First-principles data

formula & space group & system & lab value & method & remark & result \\
\hline
WMoS$_2$Te$_2$ & Cm, No. 8 & - & - & vdW-DF-C09 & doubtful & electron effective mass 0.50 m_e \\
cesium tin(IV) iodide double perovskite & - & - & - & r2SCAN+D3(BJ)-ATM & doubtful: it includes the strain energy of another functional's geometry & formation energy -1.3 eV/atom \\
TiCrO$_4$ (1 0 0) surface & Pmn2$_1$, No. 31 & 7.3 Å film & - & PET-OMat-S (machine-learned potential) & - & surface energy 1.0 J/m2 \\
Ga$_3$PAsSb & P3m1, No. 156 & tellurium at the antimony position, 25% Te & - & r2SCAN & - & density of states within about 0.4 eV of the Fermi level 0.151 states/eV per atom \\
YGa$_2$AlN$_4$ & P2/m, No. 10 & - & - & PBE & - & mean distance from Ga to its 6 nearest neighbours 2.209 Å \\
CdHgSTe & P3m1, No. 156 & - & - & RPBE & - & volume 33 Å³/atom \\
sodium yttrium sulfide (NaYS$_2$) & R-3m, No. 166 & (11-20) slab, 3.9 Å film & - & PBEsol & - & electron affinity 2.5 eV \\
Mg$_6$GaSb & Pmm2, No. 25 & - & - & r2SCAN & - & density of states within about 0.4 eV of the Fermi level 0.408 states/eV per atom \\
wurtzite gallium nitride (10-10) surface & P6$_3$mc, No. 186 & 8.4 Å film & GaN (P63mc): ionisation energy 7.5 eV (p-type; sum of electron affinity and band gap) & PBE & - & ionization potential 5.7 eV \\
cubic lanthanum oxide & Ia-3, No. 206 & yttrium at the lanthanum position (site 2 of 2), 1 in 16 & - & AM05 & doubtful: it includes the strain energy of another functional's geometry & substitution energy -0.3 eV \\
vacancy-ordered double perovskite cesium hexachloroplumbate(IV) & - & (1 1 0) slab, 7.7 Å film & - & PBE & - & mean distance to the nearest neighbour 2.796 Å; distance between the film's outermost nuclei 7.164 Å; shortest distance between two atoms 2.543 Å \\
Hf3Zr & P-6m2 & (11-20) surface, 6.4 Å film & - & PBE & - & mean distance to the nearest neighbour 3.025 Å; distance between the film's outermost nuclei 4.538 Å; shortest distance between two atoms 3.012 Å \\
Ga$_2$AlAs$_3$ & P3m1, No. 156 & - & - & PBE+D3(BJ) & - & theoretical band gap 0.7 eV \\
magnesium metasilicate (MgSiO$_3$) & C2/m, No. 12 & (1 0 0) slab, 20.7 Å film & - & rigid-ion Morse (force field) & - & surface energy 1.2 J/m2 \\
lithium thioindate (LiInS$_2$) & R3m, No. 160 & (11-20) slab, 5.6 Å film & - & HSE06@PBE & - & electron affinity 3.4 eV \\
BiSb$_3$SeTe$_5$ & Cm, No. 8 & two-dimensional (2D) nanosheet, 3 layers & - & LDA & - & theoretical band gap 0.2 eV \\
ε-Ti2N & P42/mnm & (100) surface, 19.8 Å film & - & r2SCAN & - & surface energy 3.0 J/m2 \\
InGaAsP (11-20) surface & P3m1, No. 156 & 8.3 Å film & - & LDA & - & electron affinity 4.2 eV \\
ZrSnS2Se2 & P2/m & sheet, 2 layers & - & PBE+D3(BJ) & - & mean distance to the nearest neighbour 2.607 Å; height between the outermost atoms 9.190 Å; mean spacing of the layers 5.939 Å \\
NaMo$_3$Se$_3$ (0001) surface & P6$_3$/m, No. 176 & 8.9 Å film & - & PW91 & - & ionization potential 4.3 eV \\
HfZr$_3$O$_8$ & I-42m, No. 121 & neutral hafnium-on-zirconium antisite defect (site 2 of 2), 24-atom cell & - & HSE06@PBE & - & theoretical widest gap near the Fermi level 6.222 eV; theoretical gap between filled and empty levels 6.222 eV \\
lanthanum orthoantimonate (LaSbO$_4$) & Pbcn, No. 60 & (0 0 1) slab, 7.7 Å film & - & r2SCAN+D3(BJ) & - & surface energy 1.4 J/m2 \\
Al$_3$InSb$_3$As & R3m, No. 160 & - & - & MACE-MPA-0 (machine-learned potential) & - & longitudinal speed of sound in a polycrystal 4.306 km/s; transverse speed of sound in a polycrystal 2.304 km/s; elastic Debye temperature 247.8 K \\
iron(II) oxide (FeO) & P4$_2$/mmc, No. 131 & (1 0 1) slab, 9.7 Å film & - & PBEsol & not the ground state & mean distance to the nearest neighbour 1.861 Å; distance between the film's outermost nuclei 8.915 Å; shortest distance between two atoms 1.823 Å \\
ScInN$_2$ & R-3m, No. 166 & neutral scandium monovacancy, 28-atom cell & - & HSE06 & - & theoretical widest gap near the Fermi level 2.680 eV; theoretical gap between filled and empty levels 0.000 eV; largest spin moment on one atom 0.344 μB \\
Cs5Sr2Sb3 & I4/mmm & - & - & PET-OMat-S+D3(BJ) (machine-learned potential) & - & elastic constant C44 7.91 GPa; Poisson's ratio (Hill average) 0.272; longitudinal speed of sound in a polycrystal 2.553 km/s; transverse speed of sound in a polycrystal 1.428 km/s; elastic Debye temperature 130.4 K \\
CaF2-type cobalt disilicide & - & germanium at the silicon position, 1 in 16 & - & LDA & - & density of states within about 0.4 eV of the Fermi level 0.378 states/eV per atom \\
InGa$_5$P$_5$Sb & P3m1, No. 156 & - & - & HSE06 & - & theoretical gap between filled and empty levels 0.175 eV \\
titanium dioxide-II & Pbcn, No. 60 & - & TiO2 (phase not stated): formation enthalpy -944.7 kJ/mol (298 K) & PBEsol & - & formation energy -3.1 eV/atom \\
IrNi$_3$Ge$_2$Si$_2$ & Pm, No. 6 & - & - & PBE & - & formation energy -0.4 eV/atom \\
Al$_3$InBP$_5$ & Cm, No. 8 & - & - & r2SCAN & - & hole mass (harmonic mean over directions) 0.336 m_e \\
γ-zirconium monohydride (1 0 1) surface & - & 8.2 Å film & - & PBEsol & - & density of states within about 0.2 eV of the Fermi level 0.870 states/eV per atom \\